{"compound": "Ga5Co2Sr", "space_group": "Immm, no. 71", "method": "r2SCAN", "remark": "without LO-TO splitting", "highest phonon wavenumber at q = 0 (without LO–TO splitting) [cm⁻¹]": 337}